At the DFT (PBE) level, Hg2NF (space group R3m) shows an a-axis lattice constant of 3.832 Å, a c-axis lattice parameter of 19.18 Å, a mass density of 8.869 g cm⁻³ and an average distance from each atom to its closest neighbor of 2.270 Å.
According to r2SCAN meta-GGA, HfGeTi2O8 (space group P2) (+2.4% (001) biaxial strain, out-of-plane dimension fixed) has an average distance from each atom to its closest neighbor of 1.953 Å, a minimum distance from Ge to its nearest neighbors of 1.906 Å and a longest Ge bond length in the first coordination shell of 1.961 Å.